First-principles data

formula, theory, remark, result
a single Cr adatom at a close-packed step of W(110), transition-state theory on r2SCAN+rVV10, this method missed its lab check on barriers; functionals disagree on its spin; the slab's magnetism may be an artefact, rate per path of hopping along the step's foot (25 °C) 1.7e+06 s⁻¹; rate per path of hopping along the step's foot (100 °C) 3.1e+07 s⁻¹; rate per path of hopping along the step's foot (250 °C) 8.3e+08 s⁻¹; rate per path of hopping along the step's foot (400 °C) 5.1e+09 s⁻¹
single Pd adatom at an A step (with a square microfacet) of Co(0001), transition-state theory on r2SCAN+rVV10 with RPBE's prefactor, this method missed its lab check on barriers, rate per path of hopping along the step's foot (25 °C) 420000 s⁻¹; rate per path of hopping along the step's foot (100 °C) 9.9e+06 s⁻¹; rate per path of hopping along the step's foot (250 °C) 3.6e+08 s⁻¹; rate per path of hopping along the step's foot (400 °C) 2.6e+09 s⁻¹
single Ni adatom at a close-packed step of Ir(100), transition-state theory on r2SCAN+rVV10, this method missed its lab check on barriers; functionals disagree on its spin, rate per path of hopping along the step's foot (25 °C) 0.27 s⁻¹; rate per path of hopping along the step's foot (100 °C) 140 s⁻¹; rate per path of hopping along the step's foot (250 °C) 170000 s⁻¹; rate per path of hopping along the step's foot (400 °C) 8.7e+06 s⁻¹
a single Ti adatom at a B step (with a triangular microfacet) of Ti(0001), transition-state theory on r2SCAN+rVV10 with PBEsol's prefactor, this method missed its lab check on barriers; functionals disagree on its spin, rate per path of hopping along the step's foot (25 °C) 1.1e+10 s⁻¹; rate per path of hopping along the step's foot (100 °C) 3.3e+10 s⁻¹; rate per path of hopping along the step's foot (250 °C) 1.2e+11 s⁻¹